Simulation summary

r2SCAN+rVV10 predicts that K4AuI3 (space group Cmmm) has an enthalpy of formation of -1.30 eV per atom.

r2SCAN gives Pd7Pt4Cu (space group P-3m1) an atomic volume of 14.8 Å³ per atom.